Relaxed structures from a DFT study of Si on P's site at the Ga core of the 30° Shockley partial in GaP (F-43m)

They can include metastable forms and reference structures, such as a clean host or a free molecule. Learned potentials proposed many of the starting structures, and made any amorphous part.

The defect in the dipole's cell (Ga288P287Si, charge -1), relaxed in r2SCAN:
576
Lattice="20.6184 -18.908 0.9328 19.5518 18.908 -0.8187 0 0 15.4207" pbc="T T T"
P 12.014 9.031 -0.337
Ga 27.625 9.838 -0.274
P 16.535 5.89 -0.173
Ga 25.436 6.688 -0.18
P 18.739 9.034 -0.157
P 25.413 9.039 -0.194
Ga 14.257 9.811 -0.223
P 14.282 12.177 -0.205
P 21.074 2.743 -0.058
Ga 16.597 3.532 -0.107
Ga 23.282 3.536 -0.072
P 23.225 5.892 -0.135
Ga 18.763 6.675 -0.139
Ga 20.966 9.82 -0.148
P 20.969 12.178 -0.119
Ga 16.52 12.969 -0.136
Ga 23.193 12.968 -0.141
P 16.572 15.333 -0.066
P 23.213 15.323 -0.069
Ga 14.629 0.385 0.043
Ga 18.814 16.132 -0.03
P 12.474 -0.45 0.12
Ga 21.199 0.385 0.051
Ga 12.495 -2.815 0.261
Ga 25.813 -2.763 0.255
P 28.165 -6.682 0.401
Ga 10.323 -6.056 0.433
P 10.348 -3.748 0.443
P 30.423 -3.463 0.414
Ga 30.405 -5.857 0.491
P 8.074 -6.734 0.573
Ga 5.874 -2.782 0.708
Ga 32.7 -2.701 0.799
P 5.921 -0.417 0.905
Ga 3.767 0.408 0.943
P 39.583 -0.406 1.038
Ga 37.388 0.398 1.074
P 32.853 -0.344 1.195
P 4.061 2.762 1.167
Ga 6.345 3.506 1.266
P 6.389 5.881 1.341
Ga 33.164 3.623 1.433
P 33.2 5.966 1.476
Ga 8.643 6.643 1.512
P 10.991 2.679 1.636
P 30.951 2.896 1.626
Ga 28.747 6.758 1.634
P 28.744 9.091 1.639
Ga 10.893 9.845 1.564
P 9.223 -0.617 1.652
Ga 13.215 3.513 1.738
P 13.164 5.88 1.663
P 26.554 5.914 1.742
Ga 15.399 6.667 1.741
P 15.387 9.03 1.715
Ga 24.302 9.826 1.743
P 17.736 2.746 1.843
Ga 26.596 3.558 1.815
P 19.889 5.891 1.798
Ga 22.109 6.679 1.793
P 22.082 9.035 1.777
Ga 17.619 9.818 1.767
P 17.633 12.181 1.793
P 24.3 12.177 1.769
Ga 19.864 12.97 1.817
P 28.876 -0.393 1.94
P 24.397 2.749 1.864
Ga 19.951 3.533 1.859
P 19.904 15.329 1.888
Ga 22.132 16.133 1.88
P 15.704 -0.405 2
P 22.31 -0.407 2.001
Ga 11.324 0.347 1.992
Ga 17.895 0.39 1.981
Ga 24.506 0.391 1.987
P 17.999 -16.141 2.105
Ga 20.229 -15.345 2.084
P 20.234 -3.546 2.113
Ga 15.794 -2.763 2.117
Ga 22.453 -2.765 2.124
P 20.294 -12.982 2.162
Ga 15.868 -12.173 2.215
Ga 22.53 -12.202 2.182
P 15.87 -9.82 2.24
P 22.549 -9.838 2.207
Ga 18.092 -9.041 2.201
P 18.069 -6.684 2.185
P 24.776 -6.699 2.231
Ga 13.627 -5.925 2.242
Ga 20.29 -5.905 2.176
P 13.599 -3.573 2.192
P 26.967 -3.545 2.217
Ga 30.937 0.628 2.233
Ga 24.788 -9.065 2.261
Ga 27.011 -5.911 2.301
Ga 9.215 -2.904 2.321
Ga 29.196 -2.723 2.26
P 29.279 -9.878 2.4
Ga 11.432 -9.089 2.351
P 11.431 -6.761 2.357
P 31.532 -6.677 2.45
Ga 6.967 -5.942 2.521
Ga 33.784 -5.92 2.641
P 6.98 -3.598 2.585
P 33.835 -3.553 2.711
Ga 36.1 -2.779 2.808
P 2.673 -0.408 2.843
Ga 7.232 0.32 2.792
Ga 0.496 0.403 2.885
P 36.324 -0.417 3.003
Ga 34.139 0.367 3.076
P 7.516 2.674 3.179
P 34.247 2.758 3.309
Ga 32.098 6.744 3.423
Ga 9.796 3.421 3.506
P 9.778 5.822 3.464
P 12.016 9.034 3.515
Ga 29.884 3.71 3.565
P 29.86 6.03 3.55
Ga 12.012 6.651 3.565
Ga 14.258 9.816 3.629
Ga 27.63 9.855 3.585
P 14.28 12.185 3.645
P 14.371 2.739 3.702
P 27.729 2.765 3.724
Ga 16.593 3.529 3.75
P 16.536 5.889 3.683
P 23.228 5.896 3.723
Ga 18.762 6.676 3.717
Ga 25.44 6.697 3.674
P 18.742 9.035 3.698
P 25.417 9.048 3.662
Ga 20.969 9.824 3.707
P 20.976 12.182 3.734
Ga 16.522 12.966 3.724
Ga 23.201 12.978 3.711
P 21.076 2.746 3.803
Ga 23.284 3.539 3.785
P 16.575 15.328 3.802
P 23.238 15.332 3.775
Ga 18.817 16.129 3.833
P 19.004 -0.399 3.929
P 25.612 -0.406 3.938
Ga 14.549 0.382 3.893
Ga 21.206 0.389 3.922
Ga 27.802 0.384 3.883
P 21.327 -16.139 4.003
Ga 23.577 -15.35 4.032
Ga 19.113 -2.757 4.032
P 12.365 -0.423 3.963
Ga 16.905 -15.342 4.051
P 16.964 -12.978 4.126
P 23.642 -12.986 4.11
Ga 19.19 -12.192 4.098
P 19.201 -9.83 4.126
Ga 21.431 -9.051 4.131
P 21.413 -6.689 4.113
Ga 16.953 -5.899 4.114
Ga 23.643 -5.914 4.143
P 23.588 -3.552 4.073
P 16.903 -3.544 4.056
Ga 12.46 -2.781 4.1
Ga 25.814 -2.761 4.111
Ga 25.895 -12.227 4.193
P 25.919 -9.851 4.2
Ga 14.761 -9.037 4.179
P 14.74 -6.688 4.17
P 12.546 -9.829 4.267
Ga 28.162 -9.063 4.303
P 28.171 -6.679 4.252
Ga 10.303 -5.954 4.27
Ga 30.411 -5.848 4.34
P 10.285 -3.622 4.263
P 30.438 -3.451 4.25
P 8.076 -6.713 4.429
Ga 5.909 -2.757 4.552
Ga 32.734 -2.746 4.642
P 6.024 -0.404 4.707
Ga 31.014 0.63 4.729
Ga 3.844 0.387 4.753
P 39.581 -0.409 4.92
P 33.064 -0.416 5.017
Ga 37.396 0.399 4.964
P 4.079 2.75 5.011
Ga 6.37 3.469 5.109
P 6.4 5.859 5.186
Ga 33.197 3.629 5.255
P 33.214 5.971 5.324
P 31.002 2.876 5.435
Ga 8.648 6.635 5.359
Ga 10.893 9.843 5.417
P 9.075 -0.556 5.503
P 10.983 2.676 5.499
P 13.162 5.88 5.517
Ga 28.753 6.757 5.497
P 28.745 9.095 5.501
Ga 13.199 3.509 5.595
Ga 26.607 3.557 5.634
P 26.558 5.916 5.595
Ga 15.397 6.667 5.593
Ga 22.106 6.681 5.647
P 15.388 9.03 5.566
P 22.081 9.037 5.633
Ga 17.621 9.818 5.623
Ga 24.3 9.831 5.598
P 24.3 12.181 5.624
P 17.729 2.748 5.701
P 24.407 2.751 5.719
Ga 19.945 3.534 5.715
P 19.887 5.892 5.654
P 17.638 12.18 5.65
Ga 19.87 12.972 5.671
P 19.919 15.331 5.743
Ga 22.152 16.136 5.727
P 15.665 -0.398 5.845
P 29.086 -0.34 5.782
Ga 17.865 0.391 5.833
Ga 20.233 -15.343 5.941
P 22.322 -0.403 5.871
Ga 11.161 0.317 5.866
Ga 24.525 0.393 5.855
P 18.003 -16.14 5.96
P 20.297 -12.98 6.017
Ga 22.533 -12.197 6.037
P 18.069 -6.679 6.045
Ga 20.292 -5.901 6.034
P 13.568 -3.549 6.04
P 20.235 -3.542 5.975
Ga 15.769 -2.755 5.97
Ga 22.456 -2.762 5.983
Ga 15.878 -12.166 6.067
P 15.873 -9.814 6.098
P 22.554 -9.832 6.062
Ga 24.794 -9.058 6.113
Ga 18.095 -9.035 6.058
P 24.789 -6.689 6.083
Ga 13.612 -5.9 6.095
P 26.999 -3.526 6.064
Ga 29.234 -2.689 6.101
Ga 11.42 -9.048 6.198
P 11.406 -6.711 6.195
Ga 27.026 -5.898 6.152
Ga 9.172 -2.758 6.195
P 29.281 -9.882 6.252
P 31.531 -6.678 6.302
Ga 6.963 -5.925 6.377
P 6.976 -3.59 6.444
Ga 33.786 -5.933 6.502
P 33.838 -3.567 6.575
Ga 36.099 -2.777 6.674
P 2.726 -0.404 6.673
Ga 7.299 0.314 6.716
Ga 0.543 0.401 6.735
P 36.309 -0.41 6.889
Ga 34.135 0.435 6.922
P 7.505 2.688 7.057
P 34.259 2.793 7.158
P 9.777 5.829 7.321
Ga 32.099 6.757 7.264
Ga 9.779 3.431 7.353
Ga 29.893 3.628 7.369
P 29.883 5.973 7.395
Ga 12.011 6.653 7.418
P 12.017 9.035 7.369
Ga 27.626 9.862 7.439
P 16.532 5.892 7.539
Ga 25.438 6.696 7.524
P 25.416 9.048 7.516
Ga 14.261 9.81 7.483
P 14.286 12.174 7.5
P 14.362 2.74 7.558
P 27.724 2.783 7.573
Ga 16.582 3.531 7.606
Ga 23.282 3.54 7.633
P 23.225 5.897 7.577
Ga 18.759 6.677 7.573
P 18.74 9.037 7.556
Ga 20.967 9.826 7.563
P 20.976 12.184 7.592
Ga 16.525 12.968 7.579
Ga 23.201 12.981 7.565
P 23.237 15.335 7.635
Ga 14.517 0.381 7.75
Ga 27.91 0.434 7.679
P 21.072 2.745 7.656
P 16.582 15.331 7.662
Ga 18.829 16.13 7.689
P 12.334 -0.41 7.818
P 18.976 -0.398 7.784
P 25.705 -0.396 7.779
Ga 21.187 0.388 7.775
P 21.339 -16.139 7.854
Ga 23.59 -15.354 7.873
Ga 16.929 -15.333 7.909
P 16.884 -3.536 7.911
P 23.607 -3.543 7.925
Ga 19.099 -2.755 7.887
P 16.972 -12.972 7.98
P 23.648 -12.988 7.96
Ga 19.198 -12.188 7.954
Ga 25.901 -12.231 8.032
P 25.92 -9.853 8.049
P 19.209 -9.827 7.98
Ga 14.753 -9.028 8.031
Ga 21.438 -9.047 7.986
P 14.724 -6.675 8.023
P 21.422 -6.685 7.966
Ga 16.942 -5.893 7.969
Ga 23.654 -5.908 7.994
Ga 12.433 -2.761 7.962
Ga 25.839 -2.758 7.958
P 12.531 -9.806 8.116
P 28.169 -6.683 8.106
Ga 10.29 -5.921 8.127
P 10.257 -3.594 8.116
P 30.426 -3.466 8.107
Ga 28.162 -9.069 8.154
Ga 30.409 -5.864 8.198
P 8.072 -6.708 8.282
Ga 5.908 -2.757 8.406
Ga 32.707 -2.778 8.496
P 6.017 -0.399 8.584
Ga 3.843 0.393 8.614
P 32.988 -0.408 8.794
P 39.623 -0.409 8.774
Ga 37.434 0.4 8.822
P 4.073 2.757 8.867
Ga 6.354 3.505 8.952
P 6.392 5.882 9.042
Ga 33.226 3.648 9.113
P 33.212 5.983 9.167
Ga 8.646 6.639 9.213
Ga 31.021 0.626 9.296
P 31.001 2.916 9.325
Ga 28.761 6.744 9.332
P 28.746 9.086 9.345
Ga 10.892 9.838 9.273
P 10.975 2.685 9.352
Ga 13.192 3.513 9.449
P 13.16 5.883 9.374
P 26.56 5.919 9.445
P 15.385 9.034 9.427
P 9.077 -0.541 9.507
Ga 26.598 3.566 9.493
P 19.883 5.89 9.509
Ga 15.394 6.669 9.451
Ga 22.103 6.679 9.502
P 22.079 9.035 9.487
Ga 17.619 9.822 9.479
Ga 24.298 9.827 9.451
P 17.636 12.185 9.509
P 24.296 12.178 9.479
Ga 19.87 12.975 9.528
P 17.72 2.745 9.555
P 24.405 2.75 9.565
Ga 19.939 3.531 9.569
P 19.922 15.335 9.606
Ga 22.158 16.138 9.588
P 15.62 -0.396 9.718
P 22.341 -0.403 9.702
P 29.003 -0.39 9.708
Ga 11.162 0.334 9.737
Ga 17.833 0.388 9.693
Ga 24.55 0.394 9.679
P 18.016 -16.137 9.819
Ga 20.245 -15.344 9.795
P 20.241 -3.542 9.82
Ga 15.751 -2.752 9.83
Ga 22.463 -2.761 9.83
P 20.303 -12.981 9.873
Ga 15.884 -12.163 9.92
Ga 22.539 -12.201 9.89
P 15.875 -9.812 9.944
P 22.556 -9.835 9.916
Ga 18.097 -9.035 9.909
P 18.072 -6.679 9.891
P 24.786 -6.693 9.937
Ga 20.295 -5.9 9.883
P 13.545 -3.54 9.903
P 26.992 -3.536 9.924
Ga 24.794 -9.063 9.964
Ga 13.599 -5.893 9.955
Ga 27.023 -5.911 10.009
Ga 29.241 -2.763 9.992
P 29.279 -9.882 10.109
Ga 11.411 -9.026 10.059
P 11.383 -6.676 10.067
Ga 9.16 -2.758 10.064
P 31.527 -6.687 10.161
Ga 6.96 -5.935 10.229
Ga 33.784 -5.939 10.348
P 6.973 -3.601 10.297
P 33.821 -3.584 10.428
Ga 36.077 -2.776 10.521
Ga 7.252 0.367 10.542
P 2.753 -0.401 10.556
Ga 0.551 0.396 10.615
P 36.28 -0.404 10.702
Ga 34.108 0.454 10.784
P 7.479 2.72 10.904
P 34.266 2.814 11.01
Ga 32.105 6.743 11.12
Ga 9.762 3.432 11.197
P 9.773 5.829 11.18
P 29.875 5.995 11.249
P 12.014 9.034 11.229
Ga 29.853 3.666 11.275
Ga 12.008 6.65 11.276
Ga 14.255 9.819 11.342
Ga 27.632 9.85 11.29
P 14.35 2.733 11.415
P 27.7 2.785 11.432
P 16.527 5.885 11.395
P 23.227 5.896 11.428
Ga 18.756 6.672 11.428
Ga 25.439 6.697 11.378
P 18.739 9.033 11.41
P 25.416 9.048 11.369
Ga 20.966 9.823 11.418
P 14.274 12.188 11.363
P 20.977 12.183 11.447
Ga 16.515 12.975 11.435
Ga 23.204 12.977 11.422
P 21.074 2.744 11.504
Ga 16.579 3.523 11.463
Ga 23.281 3.539 11.485
P 16.563 15.34 11.515
P 23.246 15.336 11.497
Ga 18.81 16.134 11.541
P 18.998 -0.402 11.613
P 25.655 -0.406 11.636
Ga 14.473 0.377 11.642
Ga 21.202 0.387 11.607
Ga 27.834 0.438 11.604
P 21.337 -16.142 11.717
Ga 23.585 -15.356 11.731
Ga 19.107 -2.759 11.733
P 12.252 -0.416 11.739
Ga 16.933 -15.32 11.763
P 16.974 -12.963 11.835
P 23.644 -12.991 11.819
Ga 19.2 -12.185 11.807
P 19.209 -9.825 11.833
Ga 21.438 -9.048 11.839
P 21.42 -6.686 11.819
Ga 16.949 -5.9 11.816
P 16.895 -3.545 11.752
P 23.6 -3.548 11.779
Ga 12.427 -2.764 11.84
Ga 25.831 -2.767 11.82
Ga 25.891 -12.223 11.889
P 25.912 -9.852 11.907
Ga 14.759 -9.037 11.881
P 14.733 -6.687 11.864
Ga 23.651 -5.912 11.85
P 12.54 -9.825 11.953
Ga 28.154 -9.077 12.011
P 28.155 -6.698 11.965
Ga 10.268 -5.889 12.017
P 10.22 -3.527 12.033
P 30.412 -3.51 11.98
P 8.065 -6.714 12.139
Ga 30.392 -5.888 12.059
Ga 5.926 -2.785 12.263
Ga 32.681 -2.762 12.339
P 6.104 -0.421 12.449
Ga 3.898 0.393 12.494
Si 32.913 -0.413 12.625
P 39.559 -0.403 12.623
Ga 37.35 0.397 12.681
P 4.079 2.76 12.726
Ga 6.344 3.531 12.809
P 6.389 5.898 12.9
Ga 33.202 3.629 12.983
P 33.206 5.971 13.03
Ga 30.931 0.651 13.096
Ga 8.644 6.646 13.07
Ga 10.892 9.842 13.132
P 10.938 2.661 13.22
P 30.96 2.944 13.199
P 13.149 5.864 13.232
Ga 28.755 6.741 13.201
P 28.746 9.079 13.2
Ga 13.185 3.49 13.309
P 26.553 5.919 13.302
Ga 15.388 6.659 13.306
P 15.381 9.026 13.28
P 22.079 9.032 13.342
Ga 17.615 9.816 13.332
Ga 24.298 9.819 13.308
P 24.291 12.17 13.339
P 17.733 2.744 13.405
P 24.392 2.748 13.421
Ga 19.949 3.531 13.422
Ga 26.583 3.568 13.364
P 19.887 5.889 13.362
Ga 22.106 6.676 13.356
P 17.633 12.18 13.357
Ga 19.866 12.971 13.38
Ga 22.145 16.136 13.439
P 15.689 -0.409 13.535
Ga 17.883 0.388 13.525
Ga 24.511 0.391 13.541
P 19.913 15.332 13.451
P 22.313 -0.408 13.553
P 28.936 -0.374 13.579
P 17.994 -16.14 13.679
Ga 20.229 -15.347 13.653
P 20.295 -12.983 13.729
Ga 22.531 -12.201 13.746
P 18.07 -6.683 13.746
Ga 20.292 -5.904 13.738
P 13.582 -3.57 13.738
P 20.235 -3.546 13.673
Ga 15.781 -2.765 13.675
Ga 22.455 -2.766 13.684
Ga 11.172 0.341 13.733
Ga 15.876 -12.168 13.777
P 15.872 -9.817 13.8
P 22.551 -9.836 13.772
Ga 24.79 -9.064 13.825
Ga 18.095 -9.039 13.764
P 24.781 -6.695 13.797
Ga 13.62 -5.921 13.8
P 26.983 -3.537 13.787
Ga 29.226 -2.739 13.84
Ga 11.424 -9.074 13.894
P 11.414 -6.737 13.885
Ga 27.017 -5.91 13.868
P 29.278 -9.878 13.966
P 31.527 -6.685 14.021
Ga 6.957 -5.96 14.092
Ga 9.167 -2.887 14.074
Ga 33.778 -5.919 14.223
P 6.952 -3.62 14.178
P 33.807 -3.56 14.292
Ga 36.061 -2.763 14.38
P 2.726 -0.402 14.384
Ga 0.531 0.4 14.435
Ga 7.07 0.385 14.464
P 36.195 -0.39 14.591
Ga 33.966 0.446 14.661
P 9.162 -0.606 14.79
P 7.459 2.723 14.755
P 34.23 2.8 14.898
P 9.766 5.831 15.037
Ga 32.096 6.733 14.984
Ga 9.759 3.439 15.073
P 29.864 5.991 15.117
Ga 12.007 6.648 15.133
Ga 29.847 3.656 15.16
P 14.377 2.733 15.266
P 27.685 2.784 15.291
P 18.996 -0.402 15.477
P 25.607 -0.406 15.489
Ga 27.78 0.433 15.453
P 21.333 -16.141 15.568
Ga 23.581 -15.352 15.589
Ga 16.902 -15.334 15.625
P 23.588 -3.553 15.635
P 16.901 -3.548 15.611
Ga 19.111 -2.76 15.59
P 16.961 -12.973 15.693
P 23.643 -12.988 15.674
Ga 19.189 -12.191 15.663
P 19.202 -9.83 15.69
Ga 21.431 -9.052 15.696
Ga 14.757 -9.045 15.739
P 14.737 -6.694 15.725
P 21.413 -6.691 15.676
Ga 16.952 -5.904 15.674
Ga 23.643 -5.916 15.708
Ga 25.892 -12.223 15.755
P 12.538 -9.833 15.815
P 25.915 -9.849 15.767
Ga 28.159 -9.066 15.869
